DFT results

## hydroxylated m-ZrO2(001) [7.5 bridging OH nm⁻², 0.9 OH nm⁻² → F], in-plane supercell area: 1.07 nm2
r2SCAN+rVV10 results
valence-band maximum (VBM) of the upper half-slab on the absolute vacuum scale: -7.23 eV
LUMO level of the upper half of the slab relative to vacuum: -2.83 eV